DFT results

Crystal; Case; Theory; Density of states N(E) averaged over approximately E_F ± 0.2 eV [states/eV per atom]
ZnSiSe₃; 2D form; LDA; 0.239